hexagonal GaN, nitrogen–gallium divacancy, net spin 1 μB at charge +1 and 0 μB at charge 0
functional: DFT-r2SCAN
remark: such values missed their lab check
reorganisation energy λ for q = +1, starting at the q = 0 equilibrium geometry: 0.34 eV
Huang–Rhys S of the final charge state +1 after a vertical transition at the geometry of charge state 0: 7.8
effective phonon energy at charge +1, +1/0 configuration coordinate: 32 meV
reorganisation energy λ for q = 0, starting at the q = +1 equilibrium geometry: 0.51 eV
Huang–Rhys S of the final charge state 0 after a vertical transition at the geometry of charge state +1: 11
effective phonon energy at charge 0, +1/0 configuration coordinate: 37 meV